Simulation summary

rev-vdW-DF2 run on reaction MoCpCl* → MoCl* + (Cp)* on Mo(110) finished: length of the breaking Mo-C bond in the transition state = 3.44 Å, TS imaginary mode frequency with a frozen slab (absolute value) = 102 cm⁻¹, net Bader charge of the adsorbate at the transition state = -1.37 e, zero-point energy contribution to the forward activation barrier = 0.02 eV
r²SCAN run on monoclinic ordered Hf₀.₅Zr₀.₅O₂ (Pc, No. 7), gold dopant on a hafnium site (Au_Hf), polar orthorhombic phase, Hf and Zr in alternate (001) planes, charge -3, atom: Zr with 7 O at 2.04 to 2.31 Å and 1 Au at 2.84 Å, 2.8 Å from the defect finished: ground-state partial charge on zirconium from Bader analysis = 2.60 e, Zr Bader charge variation ΔQ with respect to the perfect lattice = -0.07 e
ωB97X-D3(BJ) run on gaseous BMe(NH2), name: amido(methyl)boron finished: B–C separation = 1.567 Å, B–N separation = 1.386 Å, θ(C–B–N) = 127 deg
HSE06 on r²SCAN+rVV10 geometries run on t-Hf₀.₅Zr₀.₅O₂:Ba (P42/nmc) with 3.12% Ba on the cation sublattice and 1.56% charge-compensating V_O on the O sublattice, clamped to the polar phase's (111) plane at -2% biaxial strain, in its own lowest orientation, one quasi-random Zr16Hf15BaO63 cell (remark: not checked against measurements; the tetragonal cell is distorted, and is tetragonal only on average) finished: calculated VBM–CBM gap (counting any defect levels) = 5.6 eV
r²SCAN ΔSCF on r²SCAN+rVV10 geometries run on (101)-oriented α-cristobalite SiO₂ with a single-silanol surface concentration of 4.9 × 10¹⁴ cm⁻², surface O atom (bonded to 2 Si; 1.9 Å below the surface's top heavy atom; one of 12 alike) (remark: its lab check passed, but had no case like this) finished: EB(O 1s) (E_vac = 0, calibrated to one experimental line) = 538.04 eV, O 1s chemical shift referenced to the substrate's own O 1s line = 0.07 eV, initial-state component of the O 1s binding energy shift with respect to the substrate line = -0.04 eV, relaxation contribution to the O 1s chemical shift with respect to the substrate peak = 0.11 eV
RPBE on rescaled rev-vdW-DF2 geometries run on Al-terminated NiAl(100) surface with one Al atom at 5.7 Å depth replaced by N, N relaxes off the site (remark: the same calculation in rev-vdW-DF2 missed its lab check on pure metals; the clean slab may be magnetic; run without spin, though it may be magnetic) finished: formation energy of substitutional N at the Al site relative to NH₃(g) − 3/2 H₂(g) and Al(s) = 4.54 eV
scalar-relativistic Hartree-Fock run on isolated system of one neutral silver atom and one neutral tungsten atom, lowest electronic state found, head-on collision, by centre-of-mass energy (remark: not checked against measurements; lacks spin-orbit coupling, which matters here) finished: closest-approach distance at 1 eV = 2.327 Å, closest-approach distance at 3 eV = 2.107 Å, closest-approach distance at 10 eV = 1.797 Å, closest-approach distance at 30 eV = 1.506 Å, closest-approach distance at 100 eV = 1.207 Å
PBE0-D3(BJ)/SMD//B3LYP-D4 run on cleavage of the Si–H bond in the SiGe cluster model Si(GeH₃)₂(SiH₃)-H by aqueous F⁻, 3 further explicit waters, etchant at 1 mol/L, associative path (remark: this method missed its lab check) finished: free energy of the pre-reaction complex with respect to the isolated reactants at 25 °C = 36.5 kJ mol⁻¹, Gibbs free energy change at 25 °C from the separated reactants to transition state 1 (Si-F bond-forming step) = 61.9 kJ mol⁻¹, G_rel of the intermediate (adduct, 25 °C, separated reactants as reference) = 56.5 kJ mol⁻¹, Gibbs free energy of TS2 (Si–H bond cleavage with H transfer) relative to the separated reactants at 25 °C = 123.7 kJ mol⁻¹, ΔG of the product complex vs. separated reactants (25 °C) = 9.5 kJ mol⁻¹
r²SCAN+rVV10 run on isolated slab with 5 metal-atom layers built from bulk non-polar Pbcn ZrO₂ in the (101) orientation, indexed on a 5.0 × 5.6 × 5.2 Å cell, bare (remark: this method missed its lab check; the Pbcn crystal isn't quite a minimum; the film left that phase as it relaxed, and what it became depends on the search) finished: expansion (+) or contraction (−) of the 1–2 cation layer spacing relative to bulk (numbering starts at the face with the higher vacuum level) = -47.7 %, expansion (+) or contraction (−) of the 2–3 cation layer spacing relative to bulk (numbering starts at the face with the higher vacuum level) = 21.4 %, expansion (+) or contraction (−) of the 3–4 cation layer spacing relative to bulk (numbering starts at the face with the higher vacuum level) = -3.3 %, expansion (+) or contraction (−) of the 4–5 cation layer spacing relative to bulk (numbering starts at the face with the higher vacuum level) = -24.9 %
DD-RSH-CAM run on tetragonal perovskite O₃PbTi, hydrogen at an interstitial site (Hᵢ) (remark: a lower state may be missing; this method missed its lab check on levels) finished: zero-phonon line for hole capture in charge state 0 = 2.80 eV, lattice relaxation energy for hole capture by the 0 charge state = 1.14 eV, average phonon energy for hole capture in charge state 0 = 79 meV, lower limit of the Huang-Rhys parameter for hole capture at q = 0 = 14.4, classical activation energy for non-radiative capture of a hole by the defect with charge 0 = 0.60 eV, PL peak position for radiative hole capture by the 0 charge state = 1.66 eV
rev-vdW-DF2 run on 5-atom Ru cluster on a free-standing MoS₂ monolayer with 1/16 of the top-layer S atoms removed, lowest form found, unreacted with the surface (remark: the same calculation in r2SCAN+rVV10 missed its lab check; each separated part has a vacancy of its own; rests on an intact structure that is metastable against reacting with the surface) finished: binding energy of one atom to the rest of the adsorbed cluster, relative to an isolated adatom (positive if bound) = 0.52 eV
B2GP-PLYP-D3(BJ)//ωB97X-D3(BJ) run on gaseous CHF2, name: difluoromethyl radical (remark: not checked against measurements) finished: VIE = 10.09 eV, anion VDE = 1.68 eV